Computed values

Compound & System & Theory & Remark & Result \\
\hline
amorphous HfO2 with 6.7 OH per nm² & reaction O-H* + Hf(OtBu)4 → O-Hf(OtBu)3* + tBuOH (Hf(OtBu)4 = tetrakis(tert-butoxo)hafnium) at a full inhibitor layer of bis(dimethylamino)dimethylsilane (bound by SiMe2(NMe2)2 + H* → SiC4H12N* + C2H7N; 1.7 per nm²), 1.19 nm² cell, gas at 10 Pa & transition-state theory on optB88-vdW//r2SCAN+rVV10 & not checked against measurements; a higher saddle may lie on the way; a surface atom is drawn up, over an unknown barrier; an unconfirmed saddle; crowded by its periodic images; one patch of a glass that a learned potential made; with estimated vibrations & Arrhenius Ea of the reaction from the adsorbed state at 250 °C 1.62 eV; common logarithm of the forward reaction rate coefficient (per second, from the adsorbed state) at 250 °C -2.9 \\
clean W(110) & reaction C2H3O2* + H2O → AcOH + OH* at a full inhibitor layer of acetic acid (bound by AcOH → C2H3O2* + ½ H2; 7.4 per nm²), 1.48 nm² periodic slab, gas held at 10 Pa & transition-state theory on r2SCAN+rVV10 & this method missed its lab check on layers' densities and losses; a higher saddle may lie on the way; an unconfirmed saddle; an upper limit & Arrhenius Ea of the reaction from the adsorbed state at 250 °C 2.29 eV; log10 of the frequency factor for reaction of the adsorbed molecule in s⁻¹ at 250 °C 11.3; common logarithm of the forward reaction rate coefficient (per second, from the adsorbed state) at 250 °C -10.8; log10 of the reverse rate constant in s⁻¹ at 250 °C 1.5; log10 of the reactive uptake coefficient at 250 °C -24.5 \\
a-Si3N4 with 4.3 NH2/nm² and 4.3 NH/nm² & reaction N-H* + Hf(NMe2)4 → N-Hf(NMe2)3* + HNMe2 (Hf(NMe2)4 = tetrakis(dimethylamido)hafnium) at a full inhibitor layer of acetic acid (bound by AcOH + NH2* → C2H3O2* + NH3; 4.3 per nm²), 1.16 nm² periodic slab, gas held at 10 Pa & transition-state theory on ωB97M-V//r2SCAN+rVV10 & not checked against measurements; its edge-sharing tetrahedra may be unusually reactive; one patch of a glass that a learned potential made; the slab has a lower form; with estimated vibrations & Arrhenius Ea of the reaction from the adsorbed state at 250 °C 1.32 eV; common logarithm of the forward reaction rate coefficient (per second, from the adsorbed state) at 250 °C -3.6; log10 of the reverse rate constant in s⁻¹ at 250 °C 6.8; log10 of the reactive uptake coefficient at 250 °C -14.3 \\
TiN (100), bare & reaction TiCl4 → TiCl3* + Cl* at a full inhibitor layer of bis(dimethylamino)dimethylsilane (bound by SiMe2(NMe2)2 → SiC4H12N* + C2H6N*; 1.1 per nm²), 1.78 nm² periodic slab, gas held at 10 Pa & transition-state theory on r2SCAN+rVV10 & not checked against measurements; with estimated vibrations & Arrhenius Ea of the reaction from the adsorbed state at 250 °C 0.38 eV; log10 of the frequency factor for reaction of the adsorbed molecule in s⁻¹ at 250 °C 13.1; common logarithm of the forward reaction rate coefficient (per second, from the adsorbed state) at 250 °C 9.4; log10 of the reverse rate constant in s⁻¹ at 250 °C 7.2; lg(rf / s⁻¹) per site, reverse reaction excluded, T = 250 °C 4.2 \\
clean Mo(110) & reaction MoO2Cl2 → MoO2Cl* + Cl* at a full inhibitor layer of trimethoxy(propyl)silane (bound by Si(nPr)(OMe)3 → SiC5H13O2* + CH2O* + ½ H2; 2.0 per nm²), less one molecule per cell,, 1.54 nm² periodic slab, gas held at 10 Pa & transition-state theory on rev-vdW-DF2//r2SCAN+rVV10 & not checked against measurements; an unconfirmed saddle; with estimated vibrations & Arrhenius Ea of the reaction from the adsorbed state at 400 °C 0.29 eV; common logarithm of the forward reaction rate coefficient (per second, from the adsorbed state) at 400 °C 11.1; log10 of the reverse rate constant in s⁻¹ at 400 °C 9.6; lg(rf / s⁻¹) per site, reverse reaction excluded, T = 400 °C 4.2 \\
clean Cu(111) & reaction Hf(NEtMe)4 → C12H31HfN4* + H* (by C-H scission; Hf(NEtMe)4 = tetrakis(ethylmethylamido)hafnium) at a full inhibitor layer of 3-hexyne (bound by hexyne → C6H9* + ½ H2; 2.7 per nm²), less one molecule per cell,, 1.48 nm² periodic slab, gas held at 10 Pa & transition-state theory on rev-vdW-DF2//r2SCAN+rVV10 & not checked against measurements; the inhibitors move aside, over an unknown barrier; with estimated vibrations & Arrhenius Ea of the reaction from the adsorbed state at 250 °C 1.12 eV; common logarithm of the forward reaction rate coefficient (per second, from the adsorbed state) at 250 °C 1.6; log10 of the reactive uptake coefficient at 250 °C -11.1 \\
model SiOCH: methylated a-SiO2, 2.8 Si-CH3 nm⁻², 1.4 OH nm⁻² & reaction O-H* + SiMe2(tBu)(NMe2) → O-SiMe2(tBu)* + HNMe2 (SiMe2(tBu)(NMe2) = (tert-butyl)(dimethylamino)dimethylsilane), 1.45 nm² periodic slab, gas held at 10 Pa & transition-state theory on HSE06-D3(BJ)//r2SCAN+rVV10 & r2SCAN+rVV10 missed its lab check on sticking probabilities; one patch of a glass that a learned potential made; the slab may have a lower form & Arrhenius Ea of the reaction from the adsorbed state at 250 °C 0.73 eV; common logarithm of the forward reaction rate coefficient (per second, from the adsorbed state) at 250 °C 4.5; log10 of the reverse rate constant in s⁻¹ at 250 °C -3.1; log10 of the reactive uptake coefficient at 250 °C -6.8 \\
amorphous Al2O3 film surface with an areal OH density of 7.2/nm² & reaction C3H9OSi* + H2 → C3H10OSi + H* at a full inhibitor layer of (diethylamino)trimethylsilane (bound by SiMe3(NEt2) + H* → SiC3H9* + C4H11N; 2.7 per nm²), 1.11 nm² periodic slab, gas held at 10 Pa & transition-state theory on ωB97M-V//r2SCAN+rVV10 & r2SCAN+rVV10 missed its lab check on layers' densities and losses; one patch of a glass that a learned potential made; the slab has a lower form & Arrhenius Ea of the reaction from the adsorbed state at 250 °C 1.74 eV; common logarithm of the forward reaction rate coefficient (per second, from the adsorbed state) at 250 °C -6.5; log10 of the reverse rate constant in s⁻¹ at 250 °C 6.7; EA (Arrhenius) for volatile product desorption at 250 °C 1.26 eV; log10 k_des (k_des in s⁻¹) for the gaseous product at 250 °C 6.3; log10 of the reactive uptake coefficient at 250 °C -20.0 \\
clean C54-TiSi2(001) & reaction HfCp2Me2 → C12H15Hf* + H* (by C-H scission; HfCp2Me2 = bis(cyclopentadienyl)dimethylhafnium), 1.57 nm² periodic slab, gas held at 10 Pa & transition-state theory on r2SCAN+rVV10 & this method missed its lab check on sticking probabilities; a lower, reacted state exists; the slab has a lower form & Arrhenius Ea of the reaction from the adsorbed state at 250 °C 0.46 eV; log10 of the frequency factor for reaction of the adsorbed molecule in s⁻¹ at 250 °C 12.0; common logarithm of the forward reaction rate coefficient (per second, from the adsorbed state) at 250 °C 7.6; log10 of the reactive uptake coefficient at 250 °C 0.0 \\
clean Ru(0001) & reaction HfCl4 → HfCl3* + Cl* at a full inhibitor layer of butylamine (bound by BuNH2 → C4H10N* + ½ H2; 2.5 per nm²), less one molecule per cell,, 1.57 nm² periodic slab, gas held at 10 Pa & transition-state theory on rev-vdW-DF2//r2SCAN+rVV10 & not checked against measurements; with estimated vibrations & Arrhenius Ea of the reaction from the adsorbed state at 250 °C 0.19 eV; common logarithm of the forward reaction rate coefficient (per second, from the adsorbed state) at 250 °C 11.3; log10 of the reverse rate constant in s⁻¹ at 250 °C 11.8; lg(rf / s⁻¹) per site, reverse reaction excluded, T = 250 °C 4.1 \\
Cu2O(100) with 5.6 bridging OH per nm² (a model of copper's native oxide), carrying the product of O-H* + RuO4 → O-RuO3(OH)* & reaction RuO3(OH)* + H2 → (RuO3(OH)·H2)* (with its H-H bond parted), 1.43 nm² cell, gas at 10 Pa & transition-state theory on optB88-vdW//r2SCAN+rVV10 & not checked against measurements; the precursor's own reaction is doubtful & Arrhenius Ea of the reaction from the adsorbed state at 250 °C 0.45 eV; common logarithm of the forward reaction rate coefficient (per second, from the adsorbed state) at 250 °C 6.5; log10 of the reverse rate constant in s⁻¹ at 250 °C -9.8; log10 of the reactive uptake coefficient at 250 °C -6.4 \\
Si(110) covered by a monolayer of hydrogen (one atom bound to each uppermost Si) & reaction Si-H* + SiH3Cl → Si-Cl* + SiH4, 1.25 nm² periodic slab, gas held at 10 Pa & transition-state theory on ωB97M-V//r2SCAN+rVV10 & r2SCAN+rVV10 missed its lab check on sticking probabilities & Arrhenius Ea of the reaction from the adsorbed state at 250 °C 2.01 eV; common logarithm of the forward reaction rate coefficient (per second, from the adsorbed state) at 250 °C -8.0; log10 of the reverse rate constant in s⁻¹ at 250 °C -9.0; log10 of the reactive uptake coefficient at 250 °C -21.2 \\
AlN(0001), with NH2 on three in four of the top Al atoms and NH3 on the rest & reaction NH2* + BuSH → SBu* + NH3 (BuSH = butanethiol), 1.00 nm² cell, gas at 10 Pa & transition-state theory on HSE06-D3(BJ)//r2SCAN+rVV10 & r2SCAN+rVV10 missed its lab check on sticking probabilities; the polar slab has an unscreened field; the saddle may be that of another motion & Arrhenius Ea of the reaction from the adsorbed state at 250 °C 2.05 eV; common logarithm of the forward reaction rate coefficient (per second, from the adsorbed state) at 250 °C -6.8; log10 of the reverse rate constant in s⁻¹ at 250 °C -4.9; log10 of the reactive uptake coefficient at 250 °C -19.4 \\